First-principles data

r2SCAN+SOC predicts that a (110)-oriented surface of HfPt2Au (space group P4/mmm) (7.3 Å film) has a specific surface energy of 1.4 J/m2.